{"compound": "hexagonal GaPdSc(10-10) slab", "space_group": "P-62m", "system": "slab thickness = 6.3 Å", "method": "PBEsol", "density of states within about 0.2 eV of the Fermi level [states/eV per atom]": 1.007}
{"compound": "rhombohedral Zr2Al4C5", "space_group": "R-3m", "system": "B substitutional on C (B(C)) (next to 5 Al), 1 out of 15", "method": "r²SCAN+D3(BJ)-ATM", "density of states within about 0.4 eV of the Fermi level [states/eV per atom]": 0.203}
{"compound": "EuAl2Ge2", "space_group": "P-3m1", "system": "neutral Al-on-Eu antisite, 30-atom cell", "method": "PBEsol+U", "density of states within about 0.4 eV of the Fermi level [states/eV per atom]": 0.229, "spin polarisation near the Fermi level [%]": 16.40, "net spin moment of the cell [μB]": 35.2, "largest spin moment on one atom [μB]": 6.730}
{"compound": "rhombohedral V2Ti2Ta3C7", "space_group": "R-3m", "system": "F substitutional on C (F(C)) (next to 6 Ta), dopant: F, 14.3%", "method": "PBEsol", "density of states within about 0.4 eV of the Fermi level [states/eV per atom]": 0.423}
{"compound": "cubic IrKCs2Br6", "space_group": "Fm-3m", "system": "As substitutional on Ir (As(Ir)), 1 out of 4", "method": "r²SCAN", "substitution energy [eV]": -0.39}
{"compound": "rhombohedral GaZnPdSr", "space_group": "R3m", "system": "neutral Pd vacancy (V(Pd)), 32-atom cell, chemical potentials of the pure elements", "method": "PBEsol", "formation energy [eV]": 1.66}
{"compound": "tetragonal Ir3Ru", "space_group": "I4/mmm", "system": "Fe substitutional on Ir (Fe(Ir)) (site 2 of 2), 1 out of 24", "method": "r²SCAN", "remark": "doubtful", "net spin moment of the cell [μB]": 2.915}
{"compound": "tetragonal Al6MoZr", "space_group": "P4/mmm", "system": "neutral Mo vacancy (V(Mo)), 32-atom host supercell", "method": "HSE06", "density of states within about 0.4 eV of the Fermi level [states/eV per atom]": 0.193}
{"compound": "ZnTe", "space_group": "Pmmn", "system": "In substituting for Zn (site 1 of 2), 1 in 12", "method": "r²SCAN", "remark": "doubtful: it includes the strain energy of another functional's geometry", "substitution energy [eV]": 1.14}
{"compound": "rhombohedral ZnPdF6(11-20) slab", "space_group": "R-3", "system": "slab thickness = 7.5 Å", "method": "r²SCAN", "mean distance to the nearest neighbour [Å]": 1.912, "distance between the film's outermost nuclei [Å]": 7.112, "shortest distance between two atoms [Å]": 1.869}
{"compound": "monoclinic Ni3Pd(010) slab", "space_group": "C2/m", "system": "slab thickness = 7.7 Å", "method": "r²SCAN", "work function [eV]": 4.30}
{"compound": "BaGeP2", "space_group": "I-42d", "system": "(110) surface, 10.2 Å film", "method": "r²SCAN", "calculated band gap [eV]": 1.32}
{"compound": "MoWGe4", "system": "(110)-oriented film, with a thickness of about 9 Å", "method": "HSE12", "calculated band gap [eV]": 0.00}
{"compound": "tetragonal Ga4Ti2Ca(100) slab", "space_group": "I4/mmm", "system": "slab thickness = 10.2 Å", "method": "r²SCAN", "work function [eV]": 4.50}
{"compound": "LaCu2P2", "space_group": "P-3m1", "method": "r²SCAN", "formation energy [eV per atom]": -0.80}
{"compound": "Cs2Tl3Cl5", "space_group": "C2/m", "method": "optB88-vdW", "remark": "doubtful: it includes the strain energy of another functional's geometry", "formation energy [eV per atom]": -1.63}
{"compound": "monoclinic Ge3SSeTe(010) slab", "space_group": "Cm", "system": "slab thickness = 5.9 Å", "method": "PBEsol", "mean distance to the nearest neighbour [Å]": 2.485, "distance between the film's outermost nuclei [Å]": 4.133, "shortest distance between two atoms [Å]": 2.224}
{"compound": "Ta3WC3", "space_group": "R3m", "system": "(11-20) surface, 6.1 Å film", "method": "vdW-DF-C09", "remark": "doubtful: it includes the strain energy of another functional's geometry", "surface energy [J/m²]": 3.85}
{"compound": "tetragonal GaCoFe(100) slab", "space_group": "I4mm", "system": "slab thickness = 4.3 Å", "method": "r²SCAN", "density of states within about 0.2 eV of the Fermi level [states/eV per atom]": 0.710, "spin polarisation near the Fermi level [%]": -58.50, "largest spin moment on one atom [μB]": 3.108}
{"compound": "hexagonal InSc4GeC2", "space_group": "P-6m2", "system": "neutral Ge vacancy (V(Ge)), 32-atom cell, chemical potentials of the pure elements", "method": "PET-OMat-S (machine-learned potential)", "formation energy [eV]": 1.31}
{"compound": "trigonal InNa3Cl6", "space_group": "P-31c", "system": "Te substitutional on Cl (Te(Cl)), 1 out of 24", "method": "HISS", "remark": "doubtful", "calculated widest gap near the Fermi level [eV]": 1.974}
{"compound": "orthorhombic SnCu2Sc2(110) slab", "space_group": "Cmmm", "system": "slab thickness = 3.9 Å", "method": "HISS", "calculated band gap [eV]": 0.00}
{"compound": "tetragonal AgRh4La2Sb3", "space_group": "P-4m2", "system": "neutral La vacancy (V(La)), 30-atom cell, chemical potentials of the pure elements", "method": "PBEsol", "formation energy [eV]": 4.43}
{"compound": "rhombohedral Zn2CdS3", "space_group": "R3m", "system": "Sb substitutional on Zn (Sb(Zn)) (site 1 of 2), 1 out of 8", "method": "HSE06", "remark": "doubtful: it includes the strain energy of another functional's geometry", "substitution energy [eV]": 3.84}